Calculated properties

NiAlGe2 in P-3m1 / DFT (r2SCAN) / formation energy per atom -0.32 eV per atom
ordered InAs$_{0.8}$P$_{0.2}$ in I-4, #82 / r2SCAN+rVV10 / formation energy per atom -0.36 eV per atom
HfMgMn$_2$ in P1, #1 / DFT (r2SCAN) / formation energy per atom -0.10 eV per atom
Ni3Fe5AlCr3O15N in Cm / DFT (r2SCAN) / energy relative to competing phases 24 meV atom⁻¹
Cu$_4$FeGa$_3$O$_{11}$Rh$_2$ in P3m1, #156 / r2SCAN+U / volume per atom 11.3 Å³ per atom
La3Co4Ge4 in I4/mmm / DFT (r2SCAN) / modulus of elasticity in shear 40 GPa / Young's modulus (Y) 100 GPa
O$_5$Pb$_2$Zr in P2$_1$/c, #14 / r2SCAN+rVV10 / density 8.21 g/cm3 / energy relative to competing phases 64 meV atom⁻¹ / cohesive energy per atom 5.39 eV per atom
Ga$_2$ORuS$_2$ in P2$_1$/c, #14 / r2SCAN+rVV10 / volume per atom 17.0 Å³ per atom